Simulation summary

[optB88-vdW//r2SCAN+rVV10] bare Mo(110), reaction [O]* + MoO2Cl2 → Cl* + [O]MoO2Cl* at a full inhibitor layer of acetic acid (bound by AcOH → C2H3O* + O* + ½ H2; 3.9 per nm²), 1.54 nm² cell (remark: not checked against measurements): reaction energy (from the separated reactants to the adsorbed products) = -1.45 eV, reaction energy (from the separated reactants to the separated products) = 3.64 eV